DFT results

Calculations on Hf5ScN4 in C2/m with RPBE yield an adsorption energy of H by RPBE of -0.83 eV.